Crystal & Symmetry & System & Method & Remark & Result \\
\hline
Na2YbCdSb2 & Pmc21 & (001) surface, ending in Cd over 2 Sb and, on the other side, ending in Na over Yb & r2SCAN+rVV10 & - & mean surface energy 0.83 J/m²; mean tensile surface stress averaged over directions 0.2 N/m \\
L12 scandium trialuminide & Pm$\bar{3}$m & dilute Ba dopant & r²SCAN & it replaces Sc & heat of solution at saturation 3.03 eV; change of volume 23.8 Å³ per solute atom \\
3C-silicon carbide & - & N substitutional on C paired with an O substitutional on C & r²SCAN & - & binding energy (positive if they attract) (N_C(+1) + O_C(+2) → N_C–O_C(+3)) -0.87 eV; binding energy (positive if they attract) (N_C(+1) + O_C(+1) → N_C–O_C(+2)) -0.50 eV; binding energy (positive if they attract) (N_C(+1) + O_C(0) → N_C–O_C(+1)) -0.20 eV \\
MnGa3 & P42/mnm & (111) surface, ending in half a plane of Ga over Ga & r²SCAN & - & work function 4.18 eV \\